First-principles data

hexagonal La2O2S (P-3m1) by MACE-MPA-0 (machine-learned potential) (remark: without LO-TO splitting) -> highest Γ-point phonon frequency 374 cm⁻¹